Q: What does r2SCAN-D4//ωB97X-D3(BJ) give for the gas-phase oxidative addition Ir(acac)(cod) + H2O → IrH(acac)(cod)(OH) (acac: acetylacetonate, cod: 1,5-cyclooctadiene) (remark: the same calculation in ωB97M-V missed its lab check on transition metals' reaction enthalpies)?
A: The reaction enthalpy at 298 K is 22.4 kJ/mol.

Q: What does ωB97M-V//r2SCAN+rVV10 give for the reaction [C2H3O2]* + HfI4 → I* + [C2H3O2]HfI3 at a full inhibitor layer of acetic acid (bound by AcOH + NH2* → C2H3O2* + NH3; 4.3 per nm²), less one molecule per cell, on amorphous Si3N4 with 4.3 NH2 and 4.3 NH per 100 Å² of surface (cell footprint 1.16 nm²) (remark: not checked against measurements; its edge-sharing tetrahedra may be unusually reactive; one patch of a glass that a learned potential made; the slab has a lower form)?
A: The transition-state energy (relative to the separated reactants) is 0.48 eV, the activation barrier (from the adsorbed state) is 2.73 eV, the reaction energy (from the separated reactants to the adsorbed products) is -0.96 eV and the reaction energy (from the separated reactants to the separated products) is 0.11 eV.

Task: estimate the LAK on r2SCAN geometries result for an O atom (bonded to 1 Ga and 2 Zn; 3.07 Å from the defect) at an O vacancy holding one H (charge +1; as H on metal; the missing O was bonded to 2 Ga and 2 Zn; nearest metals Ga at 1.8 Å, Zn at 2.0 Å, Ga at 2.5 Å, Zn at 2.7 Å and Zn at 2.9 Å) in amorphous gallium zinc oxide with an atomic Ga:Zn ratio of 1:1 (remark: such values missed their lab check; a learned potential made the glass).
Answer: quadrupole coupling C_Q of ¹⁷O -3.92 MHz

Q: What does ωB97M-V/SMD//B3LYP-D4 with no outer waters give for aqueous-phase [Ni(NH3)3(H2O)3]2+ (oct., spin mult. 3)?
A: The intrinsic atomic orbital charge on Ni is 1.35 e, the mean intrinsic atomic orbital charge per ammonia ligand is 0.14 e, the mean intrinsic atomic orbital charge per water ligand is 0.08 e, the intrinsic atomic orbital charge on the most positive H is 0.429 e and the spin population on Ni is 1.74.